Simulation summary

Within r2SCAN, orthorhombic Ba3IrC (space group Pmmm) (remark: the magnetic order is undecided) is found to have a total magnetic moment per atom of 0.21 μB/atom. Within HSE06, HfSn2O6 (space group P42/mnm) is found to have a total magnetic moment per atom of 0.00 μB/atom. tetragonal Na2Zr10Bi2N5 (space group I-4m2) was studied in r2SCAN, where its total magnetic moment per atom equals 0.00 μB/atom. Within r²SCAN+rVV10, rhombohedral Mg4Sc5In3S16 (space group R-3m) is found to have a total magnetic moment per atom of 0.00 μB/atom. monoclinic strontium carbide was studied in r²SCAN+rVV10, where its total magnetic moment per atom equals 0.00 μB/atom. Within r2SCAN, orthorhombic Ga(OH)F2 (space group Pnma) is found to have a total magnetic moment per atom of 0.00 μB/atom. Within r2SCAN, orthorhombic SrAl2C2 (space group Pnma) is found to have a total magnetic moment per atom of 0.00 μB/atom. Within r2SCAN, tetragonal NaSr2(O2)3 (space group P42/mnm) (remark: the magnetic order is undecided) is found to have a total magnetic moment per atom of 0.11 μB/atom. Within r2SCAN, Zn4In5Ga3S16 (space group R-3m) is found to have a total magnetic moment per atom of 0.00 μB/atom. Within r2SCAN, Sr8Sn2Se3S (space group C2/m) is found to have a total magnetic moment per atom of 0.00 μB/atom. Within r2SCAN, Ac4Sb3F3 (space group R-3m) is found to have a total magnetic moment per atom of 0.00 μB/atom. Within PBEsol, Ta5Tl2Te2 (space group I4/mmm) is found to have a total magnetic moment per atom of 0.00 μB/atom. Within r²SCAN+U, cubic Cs2RbCuF6 (space group Fm-3m) is found to have a total magnetic moment per atom of 0.00 μB/atom. Within r2SCAN, Nb3Cu2Pb2 (space group I4/mmm) is found to have a total magnetic moment per atom of 0.00 μB/atom. Within r²SCAN+rVV10, trigonal YAl3Te6 (space group P-31c) is found to have a total magnetic moment per atom of 0.00 μB/atom. Within r²SCAN+rVV10, monoclinic Cs6Ag3Ta2SbTe12 (space group C2/c) is found to have a total magnetic moment per atom of 0.00 μB/atom. Within r2SCAN, monoclinic Na10TaGaP6 (space group P21/c) is found to have a total magnetic moment per atom of 0.00 μB/atom. Within r²SCAN+rVV10, orthorhombic Y2Bi4O8Te (space group Cmmm) is found to have a total magnetic moment per atom of 0.00 μB/atom. pyrite-type tin dioxide (space group Pa-3) was studied in HSE06, where its total magnetic moment per atom equals 0.00 μB/atom. tetragonal ordered Hf0.25Zr0.75O2 (space group P-42m) was studied in r2SCAN, where its total magnetic moment per atom equals 0.00 μB/atom. Within r2SCAN, η-Zr3Zn3O is found to have a total magnetic moment per atom of 0.05 μB/atom. Within r2SCAN, NbSiO4 (space group I41/amd) is found to have a total magnetic moment per atom of 0.00 μB/atom. tetragonal Lu6V5SiO24 (space group I-4m2) was studied in r²SCAN+U (remark: the magnetic order is undecided), where its total magnetic moment per atom equals 0.03 μB/atom. tetragonal Ba3Zr3O8 (space group P4/mmm) was studied in r2SCAN, where its total magnetic moment per atom equals 0.00 μB/atom.